Simulation summary

We ran LAK on KCaWNbO6 [F-43m] (at 7.5 GPa) and found that its density of electronic states g(E) within roughly 0.2 eV on either side of the Fermi level is 0.230 states/eV per atom.